Simulation summary

Compound & Space group & System & Theory & Remark & Result \\
\hline
α-Al2O3 & R-3c & interstitial O, charge +1, spin 1/2, about C1 symmetry & r2SCAN on HSE06 geometries & - & total net spin on aluminum atoms 0.00 electrons; total net spin on oxygen atoms 1.00 electrons \\
2H-AlN & - & interstitial H atom neighboring an interstitial H atom, q = -1, S = 1/2, approximately C_3v symmetry & DD-PBE0 on HSE06 geometries & this charge is never the stable one & total net spin on aluminum atoms 0.06 electrons; total net spin on hydrogen atoms 0.51 electrons; total net spin on nitrogen atoms 0.42 electrons \\